Simulation summary

- Ba9O10Sn (space group P2_1), partner: Au(111): r2SCAN work of adhesion to Au(111) by r2SCAN 0.44 J/m², wetting ratio with Au(111) by r2SCAN 0.26, energy of the interface with Au(111) by r2SCAN 0.68 J/m²
- GeO16Sn7 (space group Immm): r2SCAN work of adhesion to Au(111) by r2SCAN 0.42 J/m², wetting ratio with Au(111) by r2SCAN 0.25